Computed values

With HSE06 hybrid DFT, we obtain for Sc<sub>2</sub>WO<sub>6</sub> (No. 136) a calculated least direct gap of 3.95 eV.
Calculations on Lu<sub>3</sub>AlO<sub>6</sub> (No. 148) with Boltzmann equation in r2SCAN yield a share of the lattice thermal conductivity that is tunnelling between modes at 300 K by the Boltzmann equation in r2SCAN of 3.56 %, a ratio of the best direction's lattice thermal conductivity to the worst's at 300 K by the Boltzmann equation in r2SCAN of 1.13, a lattice thermal conductivity in r2SCAN at 300 K in the worst direction of 10.6 W/(m K), a mean width of the phonons, as a share of their frequency, at 300 K by the Boltzmann equation in r2SCAN of 1.49 % and a mean lattice thermal conductivity at 300 K by the Boltzmann equation in r2SCAN of 11.50 W/(m K).
Calculations on TaMo2Be2 (P4/mbm) (wavelength: 633, thickness: 10) with r2SCAN, from the optical spectrum yield a plasma energy of the free electrons of 4.17 eV.
With G0W0@r2SCAN (with r2SCAN's spin-orbit coupling added), we obtain for Ba<sub>5</sub>Sb<sub>4</sub> (No. 64) a calculated least direct gap by G0W0 with spin-orbit coupling of 1.28 eV and a calculated excess of the least direct gap over the band gap by G0W0 with spin-orbit coupling of 0.30 eV.
With HSE06 hybrid DFT, we obtain for GeVO<sub>4</sub> (No. 141) a highest vibration at Γ, without the longitudinal shift, in HSE06 of 975 cm⁻¹, a scattering efficiency of the strongest Raman line above 50 cm⁻¹ in HSE06 of 225.1 10⁻⁹ per cm and steradian, a scattering efficiency of all the Raman lines above 50 cm⁻¹, longitudinal ones aside, in HSE06 of 1150.9 10⁻⁹ per cm and steradian and a share of the strongest Raman line in the spectrum's area, in HSE06 of 20 %.
Calculations on Li<sub>2</sub>Cd<sub>5</sub>O<sub>5</sub> (No. 12) with Boltzmann equation in r2SCAN yield a share of the lattice thermal conductivity that is tunnelling between modes at 300 K by the Boltzmann equation in r2SCAN of 12.73 % and a mean width of the phonons, as a share of their frequency, in r2SCAN at 300 K of 5.6 %.
With r2SCAN meta-GGA, we obtain for Ti<sub>2</sub>CN (No. 166) (species: O2) an energy given off on taking up O2 of 7.87 eV per molecule and a mass that the first step takes up as O2 of 13.1 %.
Calculations on the (041) surface plane of Pd<sub>5</sub>ZnAl<sub>2</sub> (No. 55) with r2SCAN+rVV10 yield a surface energy of 1.8 J/m2.
With r2SCAN meta-GGA, we obtain for Hf<sub>2</sub>O (No. 58) a formation energy of -1.9 eV/atom.
With r2SCAN+rVV10, we obtain for shandite-type Ni3Sn2S2 (R-3m) a formation energy of -0.4 eV/atom.
With r2SCAN+rVV10, we obtain for the (01-14) surface plane of ZrSnSe<sub>4</sub> (No. 164) a surface energy of 0.5 J/m2.
Calculations on Cu<sub>2</sub>InAlSeS<sub>3</sub> (No. 1) with r2SCAN meta-GGA yield a volume of 20 Å³/atom.
With r2SCAN meta-GGA, we obtain for Ba<sub>3</sub>Ga<sub>3</sub>TaSi<sub>2</sub>O<sub>14</sub> (BTGS) (No. 150) a formation energy of -2.9 eV/atom.
With r2SCAN+rVV10, we obtain for Y<sub>2</sub>Se<sub>3</sub> (yttrium sesquiselenide) (No. 70) a magnetic moment of 0.0 μB/atom.
With r2SCAN meta-GGA, we obtain for rutile zinc difluoride a bulk modulus of 117 GPa. When it is measured, the bulk modulus is 109.57 GPa (rutile, 298 K, isothermal, Hill average of single-crystal constants, ultrasonic pulse).
Calculations on HoIn3 (Pm-3m) with r2SCAN meta-GGA yield a shear modulus of 27 GPa and a Young's modulus of 71 GPa.
Calculations on the (104) surface plane of Sc<sub>4</sub>IrIn<sub>3</sub> (No. 123) with r2SCAN+rVV10 yield a work function of 4.0 eV.
Calculations on Ti<sub>2</sub>Sn<sub>3</sub>O<sub>10</sub> (No. 4) with r2SCAN meta-GGA yield a density of 5.92 g/cm³, an energy above competing phases of 23 meV/atom and a cohesive energy of 5.60 eV/atom.
With Eliashberg theory (on r2SCAN's linear response, with PBEsol's spin-orbit correction), we obtain for Hf<sub>4</sub>C<sub>3</sub> (No. 166) a Sommerfeld coefficient γ in r2SCAN, with any correction for spin-orbit coupling of 8.85 mJ/(mol K²), a superconducting temperature by anisotropic Eliashberg theory in r2SCAN, with any correction for spin-orbit coupling of 0.4 K, an electron-phonon coupling λ of 0.38, a superconducting temperature by isotropic Eliashberg theory in r2SCAN, with any correction for spin-orbit coupling of 0.0 K, a product of λ and the phonons' mean square energy in r2SCAN, with any correction for spin-orbit coupling of 372 meV² and a logarithmic mean energy of the phonons that couple of 13.7 meV.
Calculations on the (102) surface plane of Hf<sub>2</sub>Zn (No. 139) with r2SCAN+rVV10 yield a work function of 4.2 eV.
Calculations on AgScSe<sub>2</sub> (No. 164) with r2SCANh yield a formation energy of -1.3 eV/atom.
Calculations on MgO (magnesia) (temperature: 300) with r2SCAN+rVV10 yield a lattice thermal conductivity along c at 300 K by the Boltzmann equation in r2SCAN of 62.68 W/(m K) and a rise in the lattice thermal conductivity in r2SCAN with dispersion forces at 300 K with one isotope of each element of 15.4 %. When it is measured, the thermal conductivity is 37.7 W/(m K) (298 K).
Calculations on Sc<sub>2</sub>O<sub>2</sub>S (scandium oxysulfide) (No. 194) with r2SCAN+rVV10 yield a lattice thermal conductivity along a at 300 K by the Boltzmann equation in r2SCAN of 18.59 W/(m K), a lattice thermal conductivity along b at 300 K by the Boltzmann equation in r2SCAN of 18.59 W/(m K), a lattice thermal conductivity along c at 300 K by the Boltzmann equation in r2SCAN of 12.74 W/(m K), a free path beyond which half of the heat is carried at 300 K by the Boltzmann equation in r2SCAN of 20.3 nm, a mean lattice thermal conductivity with one isotope of each element at 300 K by the Boltzmann equation in r2SCAN of 16.79 W/(m K) and a share of the heat-carrying phonons' scattering that is by four-phonon collisions at 300 K by the Boltzmann equation in r2SCAN of 4.3 %.
With anisotropic Eliashberg theory in PBEsol, with spin-orbit coupling, we obtain for Sr<sub>3</sub>Ir<sub>4</sub>Ga<sub>4</sub> (No. 217) a superconducting temperature by anisotropic Eliashberg theory, with spin-orbit coupling of 1.0 K.